Q: What does PBE give for Hf substituting for Ti (next to 4 Li and 8 Ti) in Ti2AgLi in P4mm (12.5% Hf)?
A: The density of states within about 0.4 eV of the Fermi level is 0.624 states/eV per atom.

Task: estimate the PBE result for the neutral copper vacancy (V_Cu) in BaYCu₂O₅ in P4/mmm (36-atom cell).
Answer: density of states within about 0.4 eV of the Fermi level 0.484 states/eV per atom

Task: estimate the r2SCAN result for Li₄Na₂HgPb in P4/mmm.
Answer: density of states within about 0.4 eV of the Fermi level 0.374 states/eV per atom

Q: What does optB88-vdW give for ordered Hf₀.₆Zr₀.₄N in C2/m?
A: The density of states within about 0.4 eV of the Fermi level is 0.308 states/eV per atom.

Q: What does AM05 give for PtNi7 in C2/m?
A: The density of states within about 0.4 eV of the Fermi level is 1.526 states/eV per atom, the spin polarisation near the Fermi level is -59.79 % and the largest spin moment on one atom is 0.696 μB.

Task: estimate the LDA result for KNb4O5F in P4/mmm.
Answer: density of states within about 0.4 eV of the Fermi level 0.242 states/eV per atom

Task: estimate the PBE result for a mercury substitutional on lithium (Hg_Li) in LiAlPI in R3m (1 in 7).
Answer: density of states within about 0.4 eV of the Fermi level 0.202 states/eV per atom

Q: What does PBEsol give for MnFeCo₃Ni₃ in P4̄m2?
A: The density of states within about 0.4 eV of the Fermi level is 1.236 states/eV per atom, the spin polarisation near the Fermi level is -2.84 % and the largest spin moment on one atom is 2.755 μB.

Q: What does PBE give for a neutral indium-on-lanthanum antisite (In_La) in LaCu₂In in Fm3̄m (32-atom cell)?
A: The density of states within about 0.4 eV of the Fermi level is 0.427 states/eV per atom.

Task: estimate the LDA result for MgSiTe₃ in R3m.
Answer: density of states within about 0.4 eV of the Fermi level 0.521 states/eV per atom

Q: What does r2SCAN+rVV10 give for the neutral tantalum vacancy (V_Ta) (site 2 of 3) in Ta₆AlSiC₄ in P6̄m2 (48-atom cell)?
A: The density of states within about 0.4 eV of the Fermi level is 0.308 states/eV per atom.

Task: estimate the LDA result for Ge substituting for As (site 2 of 3) in Ga4NAs3 in Cm (8.33% Ge).
Answer: density of states within about 0.4 eV of the Fermi level 0.128 states/eV per atom

Q: What does LDA give for an isolated sheet of Ti₃GeS₄Se₄?
A: The density of states within about 0.4 eV of the Fermi level is 0.252 states/eV per atom.

Q: What does PBEsol give for Sc3B5As8 in Pm?
A: The density of states within about 0.4 eV of the Fermi level is 0.275 states/eV per atom.

Q: What does PBE give for a niobium substitutional on tantalum (Nb_Ta) in TaPbS₂ in P6₃/mmc (12.5% Nb) (remark: doubtful: differences from other cells or methods may come from unequal k-meshes, smearings or other settings)?
A: The density of states within about 0.4 eV of the Fermi level is 0.344 states/eV per atom.

Q: What does PBE give for neutral interstitial silver (Agᵢ) in LiAg₃ in P6₃/mmc (under +3% of biaxial strain in the (0001) plane, 24-atom cell) (remark: doubtful)?
A: The density of states within about 0.4 eV of the Fermi level is 0.241 states/eV per atom.